r²SCAN-D4//ωB97X-D3(BJ) predicts that the gas-phase dipolar dissociation e⁻ + GaH → Ga⁺ + H⁻ + e⁻ (remark: not checked against measurements) has a thermochemical threshold at 0 K of 8.22 eV. r²SCAN-D4//ωB97X-D3(BJ) gives the electron-attachment-induced fragmentation of vapor-phase OsO2F into OsO2⁻ and neutral F (remark: not checked against measurements) a thermochemical threshold at 0 K of 2.48 eV.